DFT results

Mn6Nb2V (1 1 2) surface (P1) | r2SCAN | surface energy 2.16 J/m2
BaKr2F6 (C2/m), (111) surface | r2SCAN (remark: perhaps lowered by a distortion) | surface energy 0.16 J/m2
zirconium oxide (0 1 0) surface (C2/m) | r2SCAN | surface energy 0.96 J/m2 [measured: ZrO2 (amorphous): mean surface energy 0.7 J/m² (surface enthalpy, derived from experimental data)]
AgF12Ga2Mg2NO (0 1 0) surface (Cm) | r2SCAN | surface energy 0.76 J/m2
N7NiTi6 (12-32) surface (R-3) | r2SCAN | surface energy 1.44 J/m2
CoFeRuSi (3 3 1) surface (F-43m) | r2SCAN+rVV10 | surface energy 2.85 J/m2
FeSi2 (Pnma), (301) surface, no spin | r2SCAN (remark: may be polar) | surface energy 2.00 J/m2
LiN3Si2 (0 1 0) surface (Pbcn) | r2SCAN | surface energy 2.22 J/m2
As2CuF12O8S4 (0 1 1) surface (P2_1/c) | r2SCAN+rVV10 | surface energy 0.15 J/m2
As2TeSe2 (R3m), (11-20) surface | r2SCAN+D4 | surface energy 0.41 J/m2
monocalcium silicate (10-11) surface (R-3) | r2SCAN | surface energy 1.05 J/m2
NbV5C3 (C2/m), (110) surface | r2SCAN | surface energy 2.97 J/m2
Mn2Pt2AlSi (P21/m), (101) surface | r2SCAN | surface energy 1.37 J/m2
Co2Pd (01-13) surface (P-3m1) | r2SCAN | surface energy 1.79 J/m2
GaTi2V (1 0 0) surface (Fm-3m) | r2SCAN | surface energy 1.89 J/m2
sodium ferrite (2-1-12) surface (P31c) | r2SCAN (remark: may be polar) | surface energy 0.82 J/m2